Simulation summary

Calculations on the surface reaction RuHOF3(ads) + H(ads) → RuOF3(ads) + H2(ads) on Ru(0001) with r2SCAN+rVV10//rev-vdW-DF2 (remark: this method puts whole depositions too far uphill) yield an energy change of the surface reaction, each species adsorbed on its own of 0.23 eV.